Computed values

Within MACE-MPA-0 (machine-learned potential), the (010) surface of Ga2Co4Ca3 (C2/m) (film thickness 6.1 Å) is found to have a specific surface energy of 1.09 J m⁻².